Simulation summary

hexagonal tungsten carbide WC in P-6m2, No. 187, neutral carbon vacancy (V_C)
functional: DFT-r2SCAN
remark: not checked against measurements
formation energy (against diamond): 2.64 eV

Ti(C2H4)I3 on the γ-TiAl(110) surface terminated by Al
functional: rev-vdW-DF2
remark: this method missed its lab check; some starts fell apart, so it may be short-lived
formation energy (against Ti(s), CH4(g), HI(g) and H2(g)): -3.75 eV

Mo(EtCp) adsorbed on Mo(110)
functional: RPBE//rev-vdW-DF2
remark: the same calculation in rev-vdW-DF2 missed its lab check
formation energy (against Mo(s), CH4(g) and H2(g)): 8.23 eV

atomic N adsorbed on Si-terminated MnP-type RhSi(011) (axes b < a < c)
functional: r2SCAN+rVV10//rev-vdW-DF2
remark: the same calculation in rev-vdW-DF2 missed its lab check
formation energy (against NH3(g) and H2(g)): 1.72 eV